Simulation summary

Calculations on BiMgBaI (space group No. 164) with optB88-vdW yield a V/N of 40.2 Å³ per atom.

With r²SCAN, we obtain for CsSrCaLaMg8Al8N16 (space group I-4) a V/N of 12.5 Å³ per atom.

Calculations on NiMgGe3O8 (space group No. 166) with r²SCAN yield a V/N of 10.8 Å³ per atom.

With r²SCAN, we obtain for AgNb2O6 (space group Pbcn) a V/N of 12.4 Å³ per atom.

With r²SCAN, we obtain for CuLiK4As2 (space group No. 12) a V/N of 28.8 Å³ per atom.

Calculations on MgSe (space group No. 194) with HSEsol yield a V/N of 24.1 Å³ per atom.

With r2SCAN+rVV10, we obtain for AgGa4As3Se2 (space group I-4m2) a V/N of 23.3 Å³ per atom.

Calculations on Sr2Ca2Be3SO4F12 (space group No. 1) with r2SCAN+rVV10 yield a V/N of 11.9 Å³ per atom.